Experiment gives unstrained ZrO2 (phase not stated) a band gap of 5.8 eV. r2SCAN meta-GGA gives anatase-type ZrO2 ((110) plane strained biaxially by +1.2%) a calculated band gap of 4.5 eV.

PBEsol+DMFT predicts that NbBS in R-3m has a calculated band gap of 0.0 eV.